DFT results

PbSiGe (space group Cm) / GGA-PBE / Pb-site bond length averaged over the 4 nearest neighbours 2.802 angstrom
SnPbSi (space group Cm) / GGA-PBEsol / Pb-site bond length averaged over the 4 nearest neighbours 2.834 angstrom
Pb₅SnSi₂ (space group Cm) / GGA-PBE / Pb-site bond length averaged over the 4 nearest neighbours 2.957 angstrom
Sn₂GePb (space group Pm) / GGA-PBE / Pb-site bond length averaged over the 4 nearest neighbours 2.910 angstrom